Computed values

With HSE06, we obtain for Au12InSb3 [Fmm2] (remark: doubtful: it includes the strain energy of another functional's geometry) an E_mix (ref. Au3In and Au3Sb, both Pmmn) of -6.391 meV atom⁻¹. With r2SCAN+rVV10, we obtain for a Fe_V center in VNb4C2N3 [P3m1] (1 in 4) a ΔE_sub of 2.4 eV. With HSE06, we obtain for RhNb (010) [P21/m] (6.8 Å film) a N(E) within ~0.2 eV of EF of 0.940 states/eV per atom. With r2SCAN, we obtain for a vanadium dopant on a Ti site (site 2 of 5) in Ti5HfN4O6 [Cm] (1 in 15) (remark: doubtful) a calculated largest Eg near the Fermi energy of 1.109 eV. Calculations on Nb2Ta3V2C7 [R3m] with r2SCAN+SOC (remark: doubtful: it includes the strain energy of another functional's geometry) yield a ΔHf of -0.7 eV per atom. With LDA, we obtain for Mn2NbHf [Fm-3m] a N(E) within ~0.2 eV of EF of 0.901 states/eV per atom, a mean carrier speed at the Fermi energy of 3.571 10⁵ m/s and a largest local magnetic moment (spin contribution) of 0.000 μ_B. With HSE06, we obtain for Al8P5As3 [Cm] a calculated largest Eg near the Fermi energy of 2.434 eV and a calculated HOMO-LUMO gap of 2.434 eV. With SevenNet-l3i5 (machine-learned potential), we obtain for a neutral Sb_i center in La5PSb4 [I4/mmm] (30-atom cell, from the pure elements) a formation energy of 3.1 eV. Calculations on strontium zirconium oxide (001) [C2/c] (11.1 Å film) with r2SCAN yield an ionization potential (IP) of 5.4 eV. With MEAM (force field), we obtain for Cu4Co3 (100) [I4mm] (3.7 Å film) an E_surf of 1.7 J/m^2. Calculations on Ga2Zr5HfO2 [Amm2] with r2SCAN yield a ΔHf of -1.5 eV per atom. With r2SCAN+D3(BJ), we obtain for Al2NP [R3m] an a-axis length of 3.443 Å and a c-axis lattice parameter of 17.30 Å. Calculations on a Mo_V center in V2RuBaO8 [P-3m1] (1 in 6) with PBEsol yield a N(E) within ~0.4 eV of EF of 0.308 states/eV per atom, a spin polarisation near the Fermi level of -65.77 %, a M_tot per cell of 4.996 μ_B and a largest local magnetic moment (spin contribution) of 0.930 μ_B. Calculations on Cs4TeSSe4 [Cm] with PBEsol yield an average volume per atom of 37 A^3/atom. Calculations on a Si_Ge center in Pd6Ge2As [P31m] (1 in 12) with r2SCAN+rVV10 (remark: doubtful: it includes the strain energy of another functional's geometry) yield a ΔE_sub of -0.3 eV. Calculations on a Ge_As center (5-fold site) in diarsenic trisulfide [Pnma] (12.5% Ge) with r2SCAN+D3(BJ) yield an a-axis length of 11.25 Å, a b of 3.480 Å, a c-axis lattice parameter of 11.15 Å, a ⟨d⟩ from the doped site to its 5 NNs of 2.478 Å and a change in average atomic volume of -0.195 %.